With LDA, we obtain for Fe3Ni3Pt (R3m) (biaxially strained by -1.2% in the (0001) plane) a magnetization M of 1.44 μB per atom.

With r²SCAN, we obtain for Heusler MnNi2Sb (Fm-3m) a magnetization M of 1.08 μB per atom. As measured, MnNi2Sb (Fm-3m) has a saturation moment per atom of 0.825 μB.